We ran DFT (PBE) on Mn₂FeCo₅ in C2/m, no. 12 (remark: doubtful: it includes the strain energy of another functional's geometry) and found that its energy of mixing from MnFe3 and MnCo3 in the R-3m structure is -11.12 meV/atom.